DFT results

Zr/o-Hf0.5Zr0.5O2/Zr stack in short circuit ((001)-oriented Pca2_1 film, (0001)-oriented metal), 8 cation planes thick, ordered alloy, hcp Zr strained to fit the film, abrupt single-domain model, polarization counted from cubic fluorite, polarized from bottom to top, with one O moved from the film's outermost layer into the electrode at the bottom interface, one per 79 Å², neutral cell, planes counted from the interface that the polarization points away from by r²SCAN+rVV10 (remark: not checked against measurements; the electrode is strained by up to 6.6%; an electrode reconstructed) -> change in band position relative to the Fermi level in cation plane 7 on introducing the defect 0.01 eV, change in band position relative to the Fermi level in cation plane 8 on introducing the defect 0.00 eV